Calculated properties

aqueous [WO3(C2H4NO2)(C2H5NO2)]⁻, octahedral, singlet, ligand bound by 1 amine N and 2 carboxyl O, protonated at amine N; ligand, in any protonation state: glycinate by B3LYP-D4/C-PCM with 12 explicit outer waters → average bond distance between W and the carboxyl O of the ligand 2.198 angstrom, d_av(W–N_amine) 2.305 angstrom, average W–O(oxo) bond length 1.780 angstrom, total number of HBs donated to the outer solvating waters 3, number of H-bonds accepted from outer-shell waters 9